Calculated properties

AlCd₂AgSe₄ [I-42m, tetragonal], T/K = 300 / r2SCAN+rVV10 / median free path ℓ of the phonons that carry heat 83 nm / median vg of heat-carrying phonons 1.7 km/s / median lifetime of heat-carrying phonons 42 ps
indium(III) phosphate (InPO₄) [I4₁/amd, tetragonal], T/K = 300 / DFT (r2SCAN) / median free path ℓ of the phonons that carry heat 22 nm / median vg of heat-carrying phonons 3.4 km/s / median lifetime of heat-carrying phonons 5.1 ps